With spin-polarised G0W0 from HSE06, we obtain for Li3Cu2FeO6 (C2/m) (start: HSE06) an energy of the lowest unoccupied d state relative to the CBM (G0W0 on HSE06) of 0.00 eV. Calculations on 3R-AgCrO2 (start: HSE06) with spin-polarised G0W0 from HSE06 yield an energy of the lowest unoccupied d state relative to the CBM (G0W0 on HSE06) of 0.24 eV. Calculations on CoF2 (Pa-3) with spin-polarised G0W0 from HSE06 yield an energy of the lowest unoccupied d state relative to the CBM (G0W0 on HSE06) of 0.00 eV. Calculations on VSbO4 (I41md, tetragonal) (start: HSE06) with spin-polarised G0W0 from HSE06 yield an energy of the lowest unoccupied d state relative to the CBM (G0W0 on HSE06) of 1.14 eV. Calculations on MgMnF6 (R-3) with spin-polarised G0W0 from HSE06 yield an energy of the lowest unoccupied d state relative to the CBM (G0W0 on HSE06) of 0.00 eV. With spin-polarised G0W0 from HSE06, we obtain for NiMnI4 (R-3m) an energy of the lowest unoccupied d state relative to the CBM (G0W0 on HSE06) of 0.00 eV. With spin-polarised G0W0 from HSE06, we obtain for CoFe2SiO6 (R3) (start: HSE06) an energy of the lowest unoccupied d state relative to the CBM (G0W0 on HSE06) of 0.00 eV. Calculations on BeFe2(SO4)F4 (Amm2, orthorhombic) (start: HSE06) with spin-polarised G0W0 from HSE06 yield an energy of the lowest unoccupied d state relative to the CBM (G0W0 on HSE06) of 0.00 eV. With spin-polarised G0W0 from HSE06, we obtain for zinc-blende MnO (start: HSE06) an energy of the lowest unoccupied d state relative to the CBM (G0W0 on HSE06) of 2.77 eV. With spin-polarised G0W0 from HSE06, we obtain for elpasolite Rb2KFeF6 (start: HSE06) an energy of the lowest unoccupied d state relative to the CBM (G0W0 on HSE06) of 0.00 eV. Calculations on Ni(ClO4)2 (R-3, rhombohedral) with spin-polarised G0W0 from HSE06 yield an energy of the lowest unoccupied d state relative to the CBM (G0W0 on HSE06) of 0.00 eV. With spin-polarised G0W0 from HSE06, we obtain for MgFeO2 (I41/a, tetragonal) (start: HSE06) an energy of the lowest unoccupied d state relative to the CBM (G0W0 on HSE06) of 0.00 eV. Calculations on CrBO3 (R-3c) with spin-polarised G0W0 from HSE06 yield an energy of the lowest unoccupied d state relative to the CBM (G0W0 on HSE06) of 0.00 eV. With spin-polarised G0W0 from HSE06, we obtain for AgCoF3 (P21/m) (start: HSE06) an energy of the lowest unoccupied d state relative to the CBM (G0W0 on HSE06) of 2.56 eV. Calculations on AgNiF3 (P-31m, trigonal) (start: HSE06) with spin-polarised G0W0 from HSE06 yield an energy of the lowest unoccupied d state relative to the CBM (G0W0 on HSE06) of 2.19 eV. Calculations on brannerite-type MnV2O6 (C2/m) with spin-polarised G0W0 from HSE06 yield an energy of the lowest unoccupied d state relative to the CBM (G0W0 on HSE06) of 0.00 eV.